DFT results

crystal	space group	system	method	result
MoSeS	P6̄m2	biaxial ε_∥ = +1.5%, (0001) plane	PET-MAD-S 1.6+D3(BJ) (machine-learned potential)	volume 19.7 Å³ per atom
YSc₂In₂N₅	Cmcm	-	PET-OMAD-S (machine-learned potential)	energy of formation -1.08 eV per atom